DFT results

porous OSG (SiCOH) network of composition Si27C18O45H54 with three Si atoms for every two methyl groups, one NO molecule, energetically preferred site in one glass model, centered 2.9 Å from the nearest atom of the unperturbed network, closest approach O–H at 2.90 Å, guest at rest by r2SCAN+rVV10 (remark: the glass is a bond-switching model; the search can miss sites where the gas takes an electron or reacts) → harmonic wavenumber of the guest with the glass held still (highest mode) 1980 cm-1, harmonic wavenumber of the guest with the glass held still (2nd highest mode) 110 cm-1, harmonic wavenumber of the guest with the glass held still (3rd highest mode) 70 cm-1, harmonic wavenumber of the guest with the glass held still (4th highest mode) 60 cm-1, harmonic wavenumber of the guest with the glass held still (5th highest mode) 30 cm-1
AlIr (Pm-3m), vacancy-mediated migration of silicon, substituting for Al, as a complex with a vacant Al site by DFT (r2SCAN) → Bader charge of Si (at the transition state) 1.22 e, magnetic moment of Si (at the transition state) 0 μB, relaxation volume (at the transition state) -0.6 Å³, shortest Si-Ir distance (at the transition state) 2.51 Å, shortest Si-Al distance (at the transition state) 2.98 Å
α-quartz SiO2, F_O-Hf_Si pair, total spin moment of 1 μB in the 0 charge state and 0 μB in the -1 charge state, with a metastable structure in the -1 charge state by DD-r2SCAN (remark: it has rearranged away from the named sites; one charge is never the lowest (negative U); such values missed their lab check) → relaxation energy (charge 0, from the geometry of charge -1) 1.97 eV, relaxation energy (charge -1, from the geometry of charge 0) 2.19 eV
alpha-Al2O3, C_O-Ge_Al pair, charge 0, spin 1/2, about C1 symmetry, nucleus: O with 1 Ge at 1.89 Å and 3 Al at 1.89 to 1.97 Å, 2.92 Å from the atom with the most spin by hybrid DFT (HSE06) → isotropic ¹⁷O hyperfine coupling a -9.21 MHz, axial ¹⁷O hyperfine coupling b (A∥ = a + 2b) -2.92 MHz, quadrupole coupling eQVzz/h of ¹⁷O -3.55 MHz, field-gradient asymmetry η 0.79, net spin on the atom (in its Voronoi cell) 0.016 electrons, net s spin on the atom (in its PAW sphere) 0.001 electrons